Computed values

alpha-chromium metal | r²SCAN | optical reflectivity at a wavelength of 589 nm 62.19 % | index of refraction n for 589 nm light 5.026 | index of refraction n for 193 nm light 0.515; vs experiment: refractive index = 3.1935 (at 600 nm, 298 K)
YPd5Se in P4/mmm, no. 123 | v2-sregTM | optical reflectivity at a wavelength of 589 nm 51.76 % | index of refraction n for 589 nm light 2.986 | optical extinction coefficient at a wavelength of 589 nm 2.978 | index of refraction n for 193 nm light 1.513 | optical extinction coefficient at a wavelength of 193 nm 1.776
Ta2B (ditantalum boride) in I4/mcm, no. 140, +1.5% (001) biaxial strain | r²SCAN | optical reflectivity at a wavelength of 589 nm 49.65 % | index of refraction n for 589 nm light 3.886 | optical extinction coefficient at a wavelength of 589 nm 2.645 | index of refraction n for 193 nm light 2.386 | optical extinction coefficient at a wavelength of 193 nm 2.000
PbZn4Se5 in I4/mmm, no. 139 | r²SCAN | optical reflectivity at a wavelength of 589 nm 41.92 % | index of refraction n for 589 nm light 4.161 | optical extinction coefficient at a wavelength of 589 nm 1.423 | index of refraction n for 193 nm light 1.278 | optical extinction coefficient at a wavelength of 193 nm 2.061
PdAuAg2Bi6 in P2, no. 3 | PBEsol | optical reflectivity at a wavelength of 589 nm 70.17 % | index of refraction n for 589 nm light 2.395 | index of refraction n for 193 nm light 0.739 | optical extinction coefficient at a wavelength of 193 nm 1.985
Ag6ZnGa in P-6m2, no. 187 | EV93 | optical reflectivity at a wavelength of 589 nm 81.13 % | index of refraction n for 589 nm light 0.924 | optical extinction coefficient at a wavelength of 589 nm 3.986 | index of refraction n for 193 nm light 1.048 | optical extinction coefficient at a wavelength of 193 nm 1.392
Ru3Ni2Al5 in P2/m, no. 10 | PBEsol | optical reflectivity at a wavelength of 589 nm 53.50 % | index of refraction n for 589 nm light 2.782 | optical extinction coefficient at a wavelength of 589 nm 3.103 | index of refraction n for 193 nm light 2.342 | optical extinction coefficient at a wavelength of 193 nm 1.938
TiGeO4 in I-4, no. 82 | PBEsol (remark: doubtful: the pseudopotential, basis or grid may have caused an error) | optical reflectivity at a wavelength of 589 nm 7.427 % | index of refraction n for 589 nm light 1.749
B19 TiPt | SG4 | optical reflectivity at a wavelength of 589 nm 49.34 % | index of refraction n for 589 nm light 3.360 | optical extinction coefficient at a wavelength of 589 nm 2.743 | index of refraction n for 193 nm light 1.564 | optical extinction coefficient at a wavelength of 193 nm 2.424
HfZrSe6 in Pm, no. 6, lattice parameters set to HfZrS6 values | r2SCAN+D3(BJ) | optical reflectivity at a wavelength of 589 nm 35.59 % | index of refraction n for 589 nm light 2.564 | optical extinction coefficient at a wavelength of 589 nm 1.794 | index of refraction n for 193 nm light 1.866 | optical extinction coefficient at a wavelength of 193 nm 2.319
AuSbAs in P213, no. 198, P = 4 GPa | r²SCAN | optical reflectivity at a wavelength of 589 nm 58.78 % | index of refraction n for 193 nm light 1.262 | optical extinction coefficient at a wavelength of 193 nm 2.061
Al2NP in R3m, no. 160 | LDA | optical reflectivity at a wavelength of 589 nm 25.60 % | index of refraction n for 589 nm light 3.034 | optical extinction coefficient at a wavelength of 589 nm 0.199 | index of refraction n for 193 nm light 2.190 | optical extinction coefficient at a wavelength of 193 nm 2.131